Simulation summary

alpha-quartz SiO2 (P3221), vacancy of O next to a vacancy of O, charge +1, spin 1/2, about C1 symmetry, nucleus: O with 2 Si at 1.61 to 1.64 Å, 1.64 Å from the atom with the most spin, the higher in isotropic coupling's size of 2 such
functional: hybrid DFT (HSE06)
remark: this charge is never the stable one
spin-up minus spin-down p occupation in the atom's PAW sphere: 0.032 electrons